formula	symmetry	case	functional	computed bandgap energy [eV]
RhV7	I4/mmm	(100) surface plane, 10.4 Å thick	DFT-r2SCAN	0.00
NiRhLaSi2	P4/nmm	(100) surface plane, 8.2 Å thick	DFT-PBEsol	0.00